Calculated properties

Q: What does optB88-vdW//rev-vdW-DF2 give for the reaction Ti(N(CH3)2)2Cl2* → Ti(CH3NCH2)(N(CH3)2)Cl2* + H* on Al-terminated Al3Ti(110) precovered with 17.1 Al per nm² (1.4 nm² cell) (remark: the same calculation in rev-vdW-DF2 missed its lab check on clean surfaces' barriers)?
A: The transition-state energy relative to the adsorbed reactant is 1.27 eV and the TS energy vs. gas-phase reactant is 0.31 eV.

Task: estimate the optB88-vdW//rev-vdW-DF2 result for SiI3N(C(CH3)(NCH(CH3)2))(CH(CH3)2)* → iPr-amd* + SiI3* on Ni/Si-terminated NiSi(010) (axes b < a < c) (iPr-amd: N,N'-diisopropylacetamidinate) (remark: the same calculation in rev-vdW-DF2 missed its lab check; the surface itself rearranges; a lower, chelated state may have been missed; a lower path, on which other bonds change too, may exist; only an estimate, as no saddle converged; further bonds break past the saddle).
Answer: transition-state energy relative to the adsorbed reactant 0.70 eV

Q: What does optB88-vdW//rev-vdW-DF2 give for the decomposition of surface-bound HCHO to surface-bound HCO and hydrogen adatom on Rh(100) (remark: the same calculation in rev-vdW-DF2 missed its lab check)?
A: The transition-state energy relative to the adsorbed reactant is 0.13 eV and the TS energy vs. gas-phase reactant is -1.31 eV.

Task: estimate the RPBE//rev-vdW-DF2 result for the reaction HI* → H* + I* on Ru(0001) precovered with 3.1 Me-amd per nm² (1.59 nm² cell, Me-amd: N,N'-dimethylacetamidinate) (remark: the saddle is mainly another motion than the bond's breaking; the reactant is unbound in this method, so this means little).
Answer: transition-state energy relative to the adsorbed reactant 1.31 eV

Q: What does RPBE//rev-vdW-DF2 give for the reaction Si2Cl6* → 2 SiCl3* on Si-terminated PtSi(011) (axes b < a < c) precovered with 5.7 Cl per nm² (slab area 1.58 × 10⁻¹⁴ cm² per cell) (remark: the surface itself rearranges; the layer rearranges into a higher form than its reference, and a lower one may exist; a lower path, on which other bonds change too, may exist; the reactant is unbound in this method, so this means little)?
A: The transition-state energy relative to the adsorbed reactant is 6.36 eV.

Q: What does r²SCAN+rVV10//rev-vdW-DF2 give for the reaction Si3H8* → SiH3SiH2SiH2* + H* on Si-terminated tetragonal WSi2(112) precovered with 14.5 F per nm² (1.24 nm² cell) (remark: the same calculation in rev-vdW-DF2 missed its lab check on clean surfaces' barriers; the surface itself rearranges; the layer rearranges into a lower form than its reference; the layer has a lower arrangement that the search missed; counts from the reactant's rearranged layer; the top may be too high, as its layer is in a higher form than the reactant's; may include a further rebuilding of the surface)?
A: The transition-state energy relative to the adsorbed reactant is 1.64 eV.

Task: estimate the optB88-vdW//rev-vdW-DF2 result for the reaction MoO2F2* → MoOF2* + O* on Mo(110) precovered with 23.2 B per nm² (1.12 nm² cell) (remark: the same calculation in rev-vdW-DF2 missed its lab check on clean surfaces' barriers).
Answer: transition-state energy relative to the adsorbed reactant 0.68 eV

Task: estimate the rev-vdW-DF2 result for Al(CH3)2Cl(ad) → Al(CH3)2(ad) + Cl(ad) on Al/Co-terminated CoAl(110) precovered with CH3 at 6.6 × 10¹⁴ cm⁻² (slab area 0.91 × 10⁻¹⁴ cm² per cell) (remark: this method missed its lab check on clean surfaces' barriers; the layer rearranges into a higher form than its reference, and a lower one may exist; an adsorbed state may be short-lived; the barrier may be too high, as the path starts above the reactants' lowest state; the saddle has no imaginary mode on a rigid slab).
Answer: transition-state energy relative to the adsorbed reactant 0.81 eV and reverse Ea relative to isolated adsorbed products 0.69 eV

Q: What does RPBE//rev-vdW-DF2 give for the reaction CuI* → Cu* + I* on Al/Cu-terminated θ-CuAl2(101)?
A: The transition-state energy relative to the adsorbed reactant is 0.03 eV and the TS energy vs. gas-phase reactant is -2.52 eV.

Task: estimate the RPBE//rev-vdW-DF2 result for the AlClI* → AlI* + Cl* step on Al-terminated D0₂₃-ZrAl3(110).
Answer: transition-state energy relative to the adsorbed reactant 0.29 eV

Q: What does optB88-vdW//rev-vdW-DF2 give for SiHCl3(ad) → SiHCl2(ad) + Cl(ad) on Co/Si-terminated CoSi(100) precovered with CH2CHCH2 at 3.4 × 10¹⁴ cm⁻² (slab area 1.17 × 10⁻¹⁴ cm² per cell) (remark: the same calculation in rev-vdW-DF2 missed its lab check on clean surfaces' barriers; the layer rearranges into a higher form than its reference, and a lower one may exist; the barrier may be too high, as the path starts above the reactants' lowest state; the barrier may be too low, as DFT didn't follow the whole path)?
A: The transition-state energy relative to the adsorbed reactant is 0.78 eV and the reverse Ea relative to isolated adsorbed products is 1.12 eV.

Task: estimate the RPBE//rev-vdW-DF2 result for the reaction Ni(CH2CHCH2)(Cp)* → Ni(cyclo[CCHCHCHCH])(CH2CHCH2)* + H* on Al/Ni-terminated NiAl(110) precovered with 4.3 C2H5 per nm² (slab area 0.94 × 10⁻¹⁴ cm² per cell) (remark: the layer rearranges into a higher form than its reference, and a lower one may exist; the reactant is unbound in this method, so this means little).
Answer: transition-state energy relative to the adsorbed reactant 2.01 eV

Q: What does RPBE//rev-vdW-DF2 give for the dissociation of adsorbed MoO2Cl2 into adsorbed MoOCl2 and O on I-covered, Si-terminated tetragonal MoSi2(112) (5.6 I nm⁻²) (slab area 1.24 × 10⁻¹⁴ cm² per cell) (remark: the surface itself rearranges; the layer rearranges into a higher form than its reference, and a lower one may exist; the search may have missed a lower arrangement of the layer; the reactant is unbound in this method, so this means little)?
A: The transition-state energy relative to the adsorbed reactant is 0.54 eV.

Q: What does RPBE//rev-vdW-DF2 give for the reaction Sc(Me-amd)3* → Sc(Me-amd)2* + Me-amd* on Sc/Si-terminated ScSi(010) (axes c < a < b) (Me-amd: N,N'-dimethylacetamidinate) (remark: DFT didn't follow the whole path)?
A: The transition-state energy relative to the adsorbed reactant is 0.87 eV and the TS energy vs. gas-phase reactant is 0.00 eV.

Q: What does rev-vdW-DF2 give for the reaction CH3CH2C* → CH3CHC* + H* on Si/Ti-terminated Ti5Si3(0001) (remark: this method missed its lab check; the program warned about an electronic state; the barrier may be too low, as DFT didn't follow the whole path)?
A: The transition-state energy relative to the adsorbed reactant is 0.80 eV.

Task: estimate the optB88-vdW//rev-vdW-DF2 result for *MoP(PF3)2 → *MoP(PF3) + *PF3 on β-Mo2N(001) (Mo/N-terminated) (remark: the same calculation in rev-vdW-DF2 missed its lab check; the barrier may be too low, as DFT didn't follow the whole path).
Answer: transition-state energy relative to the adsorbed reactant 1.10 eV